Simulation summary

* interstitial H in a-InGaZnO₄ cooled at a rate of 3 K ps⁻¹, +1 charge, hydroxyl H on an O linked to Ga at 1.90, 2.03 Å, next O at 1.84 Å from H: r²SCAN (remark: a learned potential made the glass; this method's wavenumbers just missed their lab check) harmonic vibrational frequency of the O-H stretch 3474 cm⁻¹, O–H bond distance 0.978 Å, net atomic charge of H from Bader analysis 0.62 e